| formula | space group | case | functional | remark | result |
|---|---|---|---|---|---|
| Sn2Si2CGe3 | Amm2 | +1% uniaxial strain along [010] | GFN1-xTB (tight binding) | - | energy relative to the unstrained cell 0.069 meV/atom; uniaxial stress, positive in tension 0.507 GPa |
| Cd4PTe2Br | Pmm2 | +1.6% uniaxial deformation along [100] | PET-OMat-S+D3(BJ) (machine-learned potential) | - | energy relative to the unstrained cell 1.016 meV/atom; uniaxial stress, positive in tension 0.629 GPa |
| Zr2As3PS12 | Pm | shear strain of +2.25% between the [001] and [010] directions | r2SCAN+D3(BJ) | - | energy relative to the unstrained cell 0.389 meV/atom; shear stress 0.214 GPa |
| In3Al5Sb8 | Cm | +3% biaxial strain in the (010) plane, other dimensions held | CHGNet 0.3.0 (machine-learned potential) | - | energy relative to the unstrained cell 12.85 meV/atom; mean in-plane stress, positive in tension 2.045 GPa |
| cubic Rb2SiF6 | Fm-3m | +1% uniaxial strain along [001] | DFT-PBEsol | - | energy relative to the unstrained cell 0.236 meV/atom; uniaxial stress, positive in tension 0.238 GPa |
| PtRhAl4 | P4/mmm | +4.5% uniaxial strain along [100], other dimensions held | PET-MAD-S 1.6 (machine-learned potential) | - | energy relative to the unstrained cell 24.74 meV/atom; uniaxial stress, positive in tension 9.931 GPa |
| RhPtPb4 | Cmme | -1% uniaxial deformation along [100] | MACE-MPA-0 (machine-learned potential) | - | energy relative to the unstrained cell 0.642 meV/atom; uniaxial stress, positive in tension -0.882 GPa |
| WZ InP | - | under biaxial strain of -2% in the (11-20) plane | Vashishta (force field) | - | energy relative to the unstrained cell 6.969 meV/atom; mean in-plane stress, positive in tension -2.052 GPa |
| Fe2P-type Ni2P | - | -1.2% uniaxial deformation along [0001] | DFT-PBE | doubtful | energy relative to the unstrained cell 0.339 meV/atom |
| Ru2Cl5Br | Amm2 | under biaxial strain of +3% in the (001) plane | rev-vdW-DF2 | doubtful | energy relative to the unstrained cell 9.114 meV/atom |
| MgZnO2 | Cm | +4.5% uniaxial deformation along [001] | SevenNet-0 (machine-learned potential) | - | energy relative to the unstrained cell 8.999 meV/atom; uniaxial stress, positive in tension 5.359 GPa |
| PbSnS2 | Cm | under biaxial strain of -1.5% in the (010) plane | PET-MAD-S 1.6 (machine-learned potential) | - | energy relative to the unstrained cell 2.808 meV/atom; mean in-plane stress, positive in tension -1.228 GPa |
| TaMnCoAl | F-43m | -0.75% uniaxial deformation along [110] | MACE-MPA-0 (machine-learned potential) | - | energy relative to the unstrained cell 0.625 meV/atom; uniaxial stress, positive in tension -2.037 GPa |
| HfSi2O6 | C222 | shear strain of +5.4% between the [100] and [010] directions | DFT-PBE | - | energy relative to the unstrained cell 4.262 meV/atom; shear stress 1.491 GPa |
| Mg3Zn2CdO6 | Pm | ε = -2.4% along [010], all other strain components zero | DFT (r2SCAN) | - | energy relative to the unstrained cell 4.843 meV/atom; uniaxial stress, positive in tension -4.983 GPa |
| ZrW2TiSi4 | Pmm2 | under biaxial strain of +1% in the (100) plane | SevenNet-0 (machine-learned potential) | - | energy relative to the unstrained cell 1.781 meV/atom; mean in-plane stress, positive in tension 1.741 GPa |
| MgGaAlO4 | Imma | -1% biaxial strain in the (001) plane | PET-OMAD-S (machine-learned potential) | - | energy relative to the unstrained cell 1.330 meV/atom; mean in-plane stress, positive in tension -2.196 GPa |
| NaLiCr2F8 | Immm | under biaxial strain of +2.4% in the (100) plane | hybrid DFT (HSE06) | doubtful: it includes the strain energy of another functional's geometry | energy relative to the unstrained cell 2.692 meV/atom |
| Cd2SeS | Pmn21 | +1% biaxial strain in the (001) plane | DFT-PBE | - | energy relative to the unstrained cell 0.613 meV/atom; mean in-plane stress, positive in tension 0.432 GPa |
| 4H-SiC | P63mc | -1% biaxial strain in the (11-20) plane | EDIP (force field) | - | energy relative to the unstrained cell 3.192 meV/atom; mean in-plane stress, positive in tension -4.962 GPa |
| Cs4CdPb3Br12 | Im-3m | under biaxial strain of -1.2% in the (001) plane | PET-OMat-S+D3(BJ) (machine-learned potential) | - | energy relative to the unstrained cell 2.031 meV/atom; mean in-plane stress, positive in tension -0.705 GPa |
| NaMnO2 | P-1 | +0.5% uniaxial deformation along [001] | vdW-DF | doubtful: it includes the strain energy of another functional's geometry | energy relative to the unstrained cell -0.365 meV/atom |
| InGaAsSb | Pmm2 | under biaxial strain of +0.75% in the (001) plane | PET-OMAD-S (machine-learned potential) | - | energy relative to the unstrained cell 0.665 meV/atom; mean in-plane stress, positive in tension 0.502 GPa |
| zinc-blende CdSe | F-43m | shear strain of +1.5% between the [001] and [110] directions | Stillinger-Weber (force field) | - | energy relative to the unstrained cell 0.697 meV/atom; shear stress 0.536 GPa |